crystal, symmetry, system, theory, remark, result
RuAsTe, P21/c, "(0 1 0) facet, top layer As, then Te, from the bulk band edges", r2SCAN meta-GGA, -, EA 4.26 eV
B3 MgTe, -, Te interstitial, r2SCAN+rVV10 with HSE06 band edges, further charges may be stable, "E_ZPL (electron capture, initial charge +2) 2.67 eV; relaxation energy E_rel (electron capture, initial charge +2) 1.07 eV; peak photon energy emitted if electron capture by the +2 charge state is radiative 1.60 eV; spectral width of the emission at room temperature (e⁻ capture, initial q = +2) 0.57 eV"
MgV4O10, P-1, "(001) surface, ending in half a plane of Mg over O", r2SCAN+U, -, out-of-plane displacement of outer magnesium atoms (positive away from the slab centre) -0.59 Å
NbOF3, Cmcm, "S at the F position, site 8g at 0.22 0.29 0.25", r2SCAN+rVV10 with HSE06 band edges, further charges may be stable, number of unpaired electrons (q = +3) 0.00; number of unpaired electrons (q = +2) 1; number of unpaired electrons (q = 0) 1; number of unpaired electrons (q = -1) 0.00
rhombohedral YOF, -, Y vacancy, r2SCAN with HSE06 band edges, -, number of unpaired electrons (q = +3) 0.00; number of unpaired electrons (q = +2) 1; number of unpaired electrons (q = +1) 0.00; number of unpaired electrons (q = -1) 0.00; number of unpaired electrons (q = -2) 1; number of unpaired electrons (q = -3) 0.00
BiInTe2, R3m, Te on the In site, HSE06 hybrid DFT, "further charges may be stable; The perfect crystal gains by a distortion that a defect or a carrier set off in another calculation, so it is probably unstable at 0 K, and these numbers are for the undistorted form", (+1/0) charge transition level above the VBM 0.15 eV; (+1/0) charge transition level below the CBM 0.00 eV
monoclinic LuNiO3, -, "(1 1 1) facet, top layer 3 O, then O, from the bulk band edges", r2SCAN meta-GGA, -, E_vac − E_VBM 6.00 eV
Sr3Au8Ge3, Pnnm, -, r2SCAN meta-GGA, -, shortest Au–Ge bond length 2.56 Å; shortest Sr–Au bond length 3.13 Å
Ca6Sb2AsP, P21/c, C at the As position, r2SCAN+rVV10 with HSE06 band edges, -, "spectral width of the emission at room temperature (e⁻ capture, initial q = 0) 0.32 eV"
Ag2S, Cmcm, "(1 0 2) facet, top layer Ag2S, then Ag2S", r2SCAN meta-GGA, -, out-of-plane displacement of outer silver atoms (positive away from the slab centre) -0.30 Å; out-of-plane displacement of outer sulfur atoms (positive away from the slab centre) 0.50 Å
Rb2MoO2F4, Ama2, hole self-trapping, r2SCAN meta-GGA, -, trapping energy E_trap 1.18 eV; energy level above the valence band maximum 3.14 eV; distortion energy E_dist 1.96 eV; activation energy for hopping 0.45 eV
alpha-quartz SiO2, -, Mg at the Si position adjacent to a Na interstitial defect, HSE06 hybrid DFT, the host may rearrange around Mg_Si–Na_i(+2); the host may rearrange around Mg_Si–Na_i(+1), (+2/+1) charge transition level above the VBM 0.36 eV; (+2/+1) charge transition level below the CBM 7.42 eV